clean MgO(100) slab, surface Mg atom (bonded to 5 O, and to Cl of the adsorbate; 0.3 Å above the adsorbate-free surface's top heavy atom) beside reacted SiMe3Cl (split into C3H9Si (on O) and Cl (on Mg)), coverage 0.71 per nm² by PBEsol ΔSCF on r²SCAN+rVV10 geometries (remark: its lab check passed, but had no case like this; other products may be lower) -> Mg 2p3/2 binding energy shift relative to the substrate peak 0.26 eV